First-principles data

Compound  System  Theory  Remark  Result
abstraction reaction MoF6 + SiCl3 → MoF5 + SiCl3F in the gas phase  -  ωB97M-V//ωB97X-D3(BJ)  this method missed its lab check on transition metals' reaction enthalpies  ΔrH(298 K) -303.4 kJ/mol; ΔrG(100 °C, 1 bar) -312.6 kJ/mol; ΔrG(200 °C, 1 bar) -314.8 kJ/mol; ΔrG(300 °C, 1 bar) -316.9 kJ/mol; ΔrG(400 °C, 1 bar) -319.0 kJ/mol
gas-phase reaction BiH2(hmds) → BiH + SiMe3(NHSiMe3)  hmds: bis(trimethylsilyl)amido  ωB97M(2)//PBE0-D3(BJ)  not checked against measurements; spin-orbit coupling is treated only roughly  ΔH_rxn at 298 K -8.3 kJ/mol
gas-phase reaction WCl6 + HI → WCl5I + HCl  -  r²SCAN-D4//ωB97X-D3(BJ)  the same calculation in ωB97M-V missed its lab check on transition metals' reaction enthalpies  ΔrH(298 K) 12.4 kJ/mol
gas-phase reaction RuO4 + Si(NH2)3 → RuO3 + Si(O)(NH2)3  second reactant: a molecular model of a K centre, which is a threefold Si with an unpaired electron; surface modeled: silicon nitride  PBE0-D3(BJ)//ωB97X-D3(BJ)  not checked against measurements; the pair has a much lower bound form, so the molecule may stay on the site instead  ΔrH(298 K) -123.2 kJ/mol
gas-phase reaction Al(C2H5)2(dmap) → Al(CH3N(CH2)CH2CH(CH3)O)(C2H5) + C2H6  dmap: 1-dimethylamino-2-propoxide  r²SCAN+rVV10//PBE0-D3(BJ)  not checked against measurements  ΔrH(298 K) 93.5 kJ/mol
the gas-phase addition MoO2Cl2 + SiH4 → MoH(O)(SiH3O)Cl2  -  PBE0-D3(BJ)//ωB97X-D3(BJ)  not checked against measurements  ΔrH(298 K) -35.9 kJ/mol
gas-phase reaction SiCl3OCH3 → SiCl3OCH2 + H  -  PBE0-D3(BJ)  not checked against measurements  ΔrH(298 K) 397.3 kJ/mol; entropy of reaction at 298 K and 1 bar 128 J/(mol K)
the gas-phase reaction Ru(allyl)2(cod) + NH3 → Ru(allyl)(NH2)(cod) + propene  cod: 1,5-cyclooctadiene  CCSD(T)//PBE0-D3(BJ)  not checked against measurements  ΔH_rxn at 298 K 95.4 kJ/mol
gas-phase reaction ZrI4 + NH3 → ZrI3(NH2) + HI  -  CCSD(T)//PBE0-D3(BJ)  not checked against measurements  ΔH_rxn at 298 K 70.7 kJ/mol
the gas-phase protolysis NbI5 + HCl → NbClI4 + HI  -  PBE0-D3(BJ)//ωB97X-D3(BJ)  the same calculation in ωB97M-V missed its lab check on transition metals' reaction enthalpies  ΔrH(298 K) -4.5 kJ/mol
gas-phase reaction Al(EtCp)(CH3)2 → Al(CH3)2 + EtCp  -  ωB97M(2)//PBE0-D3(BJ)  not checked against measurements  ΔrH(298 K) 336.1 kJ/mol
gas-phase protolytic ligand exchange between AlCl3 and (CH3)3CNH2 forming Al((CH3)3CNH)Cl2 and HCl  -  CCSD(T)//ωB97X-D3(BJ)  -  ΔrH(298 K) 51.8 kJ/mol
gas-phase reaction Si(CH3)2(N(CH3)2)2 + SiF(OSiH3)3 → SiF(CH3)2(N(CH3)2) + Si(OSiH3)3(N(CH3)2)  second reactant: a molecular model of a fluoride; surface modeled: silica  PBE0-D3(BJ)//ωB97X-D3(BJ)  not checked against measurements  ΔrH(298 K) -16.0 kJ/mol
gas-phase reaction SiH3N(C(CH3)(NCH(CH3)2))(CH(CH3)2) → SiHN(C(CH3)(NCH(CH3)2))(CH(CH3)2) + H2  -  rev-vdW-DF2//PBE0-D3(BJ)  not checked against measurements  ΔrH(298 K) 83.1 kJ/mol
the gas-phase reaction IrF6 + NH3 → IrF5(NH2) + HF  -  ωB97M-V//PBE0-D3(BJ)  not checked against measurements; a ground state's spin is unsure  ΔH_rxn at 298 K -72.9 kJ/mol; ΔG (298 K, 1 bar) -78 kJ/mol; ΔG (500 K, 1 bar) -82 kJ/mol; ΔG (700 K, 1 bar) -87 kJ/mol
gas-phase reaction Ni(Me-amd)2 → Ni(Me-amd) + Me-amd  Me-amd: N,N'-dimethylacetamidinate  rev-vdW-DF2//PBE0-D3(BJ)  not checked against measurements  ΔrH(298 K) 378.1 kJ/mol
the gas-phase reaction Pt(acac)2 → Pt(acac)(CH3) + CH3C(O)CHCO  acac: acetylacetonate  r²SCAN+rVV10//PBE0-D3(BJ)  not checked against measurements  ΔrH(298 K) 314.5 kJ/mol
gas-phase oxidative addition Rh(EtCp) + SiH4 → RhH(EtCp)(SiH3)  -  PW6B95-D3(BJ)//ωB97X-D3(BJ)  the same calculation in ωB97M-V missed its lab check on transition metals' reaction enthalpies  ΔrH(298 K) -191.1 kJ/mol
gas-phase reaction NbH(OEt)4 → Nb(OEt)3 + EtOH  -  CCSD(T)//PBE0-D3(BJ)  not checked against measurements  ΔH_rxn at 298 K 207.6 kJ/mol
gas-phase reaction Ni(EtCp)2 → Ni(cyclo[C(CH2)CHCHCHCH])(EtCp) + CH3  -  rev-vdW-DF2//PBE0-D3(BJ)  not checked against measurements  ΔrH(298 K) 242.1 kJ/mol
the gas-phase reaction SiH3OCH(CH2N(CH3)2)(CH3) → Hdmap + SiH2  Hdmap: 1-dimethylamino-2-propanol  r²SCAN+rVV10//PBE0-D3(BJ)  not checked against measurements  ΔrH(298 K) 334.6 kJ/mol
gas-phase reaction Al(CH3CH(CH2)CH3)2(Me-amd) → Al(CH3CH(CH2)CH3)(Me-amd)(CH2) + CH3CHCH3  Me-amd: N,N'-dimethylacetamidinate  ωB97M(2)//PBE0-D3(BJ)  not checked against measurements  ΔrH(298 K) 349.7 kJ/mol
the gas-phase reaction YH3 + NH3 → YH2(NH2) + H2  -  r²SCAN-D4//PBE0-D3(BJ)  not checked against measurements  ΔH_rxn at 298 K -119.0 kJ/mol
gas-phase silylation reaction Zn(C2H5)2 + SiH2Cl2 → Zn(SiHCl2)(C2H5) + C2H6  -  ωB97M-V//ωB97X-D3(BJ)  not checked against measurements  ΔrH(298 K) -49.2 kJ/mol; ΔrG(100 °C, 1 bar) -46.6 kJ/mol; ΔrG(200 °C, 1 bar) -45.4 kJ/mol; ΔrG(300 °C, 1 bar) -44.0 kJ/mol; ΔrG(400 °C, 1 bar) -42.6 kJ/mol